Calculated properties

Compound, Space group, Case, Functional, Remark, Result, measured
monoclinic Zr2Te, "C2/m, no. 12", "neutral Zr antisite on the Te site (site 2 of 2), 36-atom supercell", r2SCAN, -, mean outward shift of the defect site's first shell of neighbours -0.043 Å; largest shift of a host atom 0.192 Å, -
Zr2TiPt2Ni, P21/m, -, HSE06, doubtful: it includes the strain energy of another functional's geometry, energy of formation -0.91 eV/atom, -
tetragonal ordered Cd0.2Hg0.8Te, "I-4, no. 82", "neutral Cd antisite on the Te site (next to 4 Hg), supercell size: 30 atoms, reference: pure elements", PBEsol, doubtful, defect formation energy 1.91 eV, -
monoclinic Gd2SCl4, "C2/c, no. 15", -, HISS, -, net moment 2.00 μB/atom, -
orthorhombic VHf3NbC5, "Imm2, no. 44", "(010) surface plane, slab thickness = 9.0 Å", rev-vdW-DF2, doubtful: it includes the strain energy of another functional's geometry, surface energy 1.93 J/m2, -
hexagonal CsH, "P63/mmc, no. 194", "(10-10) surface plane, slab thickness = 7.4 Å", HSE06, -, computed smallest direct gap 2.392 eV, CsH (Fm-3m): band gap = 4.4 eV (at zero pressure)
tetragonal MgZr4N5, "I4/m, no. 87", "neutral Zr vacancy, supercell size: 30 atoms, reference: pure elements", MS0, doubtful: it includes the strain energy of another functional's geometry, defect formation energy 3.42 eV, -
4H-Ag, P63/mmc, "(11-20) surface, 4.3 Å film", r2SCAN, -, work function 4.26 eV, Ag (Fm-3m): work function = 4.6 eV